First-principles data

According to r2SCAN meta-GGA, W4InScCu2O16 (C2, monoclinic) (remark: doubtful: it includes the strain energy of another functional's geometry) has an E_mix (ref. CuInW2O8 and CuScW2O8, both C2/c) of 0.249 meV atom⁻¹.